Calculated properties

- slab of GaN(0001) passivated with OH on ¾ of its uppermost Ga atoms and H2O on the remaining ¼, etch step *Ga + *OH + HF(g) + HF(g) → *Ga-F + HF(g) + H2O(g) (HF turning OH into H2O, with a second HF as the proton's relay), cell area 1.05 nm²: r²SCAN+rVV10 (remark: the polar slab has an unscreened field; the surface is metastable, as it has a lower form) zero-point correction to the reaction energy (from the separated reactants to the separated products) 0.01 eV